Computed values

PBE0-D3(BJ) run on the gas-phase reaction GeCl3(NH2) → GeCl3 + NH2 finished: Ge-N distance to the leaving ligand in the reactant = 1.799 Å, total Wiberg-Mayer bond order to the leaving ligand = 0.92, relaxed force constant of the bond that breaks = 350 N/m, Bader charge on the leaving ligand in the reactant = -0.45 e, electronic dissociation energy to unrelaxed fragments = 355 kJ/mol
PBE0-D3(BJ) run on gas-phase reaction GeH(NMe2)3 → GeH(NMe2)2 + NMe2 finished: Ge-N distance to the leaving ligand in the reactant = 1.831 Å, total Wiberg-Mayer bond order to the leaving ligand = 0.84, relaxed force constant of the bond that breaks = 312 N/m, Bader charge on the leaving ligand in the reactant = -0.55 e, electronic dissociation energy to unrelaxed fragments = 312 kJ/mol